1. non-crystalline In–Ga–Zn oxide with [In]:[Ga]:[Zn] = 1:3:6, O atom (neighbours Ga at 1.86 Å (which has 4 O), Ga at 1.89 Å (4 O), In at 2.17 Å (7 O); 3.36 Å from the defect) at an O vacancy (charge +2; the missing O was bonded to 1 Ga and 2 Zn; nearest metals Zn at 2.3 Å, Zn at 2.4 Å, Zn at 2.9 Å, Ga at 3.0 Å and Ga at 3.1 Å), spectral broadening 1 eV, measured ZnO peak used as the energy calibration standard: r2SCAN with half a core hole (remark: such values missed their lab check; a learned potential made the glass; includes a lasting rearrangement of the glass) oxygen K-edge XAS onset (0.25 Mb cross-section threshold) 532.77 eV, absorption-weighted mean photon energy ⟨E⟩ at the O K edge from 528 to 548 eV 538.81 eV, position of the 1st of 3 absorption peaks at the O K edge 535.4 eV, hν at the 2nd of 3 O K-edge absorption maxima 538.9 eV, photon energy at the 3rd of 3 O K-edge absorption maxima 545.6 eV